formula, space group, case, functional, remark, harm. freq. [1/cm]
H-terminated Si(110) (apart from the reaction site), -, "loss peak (mostly the Si-H stretch of SiH bonded to three Si) in the infrared difference spectrum (after less before, reacting groups only, field normal to the surface, 20 cm-1 line width) of the step SiH3* → SiH* + H2(g) (at two bonded surface atoms (Si-SiH3 and Si-H)), 1.3 nm² surface cell", r2SCAN+rVV10, the product may have lower forms, 2152
beta-trisilicon tetranitride, "P6_3/m, No. 176", "vacancy–Mg defect pair (v_N–Mg_Si), charge +1, Cs symmetry, local vibrational mode: the highest of 2, mostly of atoms other than the defect's Mg", PBEsol at r2SCAN's lattice, -, 1181
"SiO2 (amorphous, surface OH: 4.1 nm⁻²)", -, "band of the O-H stretch of OH bonded to Si (one mode per cell) at the reacting site after the step O-H* + (O)2HfCl2* → (O)3HfCl* + HCl (earlier: HfCl4 binds at O-H and loses Cl as HCl, then the grafted group loses Cl as HCl to another O-H), 1.5 nm² surface cell", rev-vdW-DF2, "such values missed their lab check in r2SCAN+rVV10; one small patch, and a learned potential made the glass; the product may have lower forms", 3726
monoclinic HfO2, P21/c, "Nb on Hf's site next to interstitial H, charge 0, C1 symmetry, local vibrational mode: the 2nd highest of 3", PBEsol at r2SCAN's lattice, -, 1183